Within r2SCAN on HSE06 geometries, Ga on Al's site next to interstitial N in wurtzite AlN (P63mc) (charge +1, spin 1, about Cs symmetry, nucleus: N with 1 N at 1.27 Å, 1 Al at 1.90 Å and 1 Ga at 1.96 Å, part of the defect and with the most spin) (remark: in a test radical the isotropic part was over 25% off the all-electron value) is found to have an isotropic hyperfine parameter A_iso of ¹⁴N of 22.6 MHz and a ¹⁴N anisotropic hyperfine constant b (A∥ = a + 2b) of 13.2 MHz.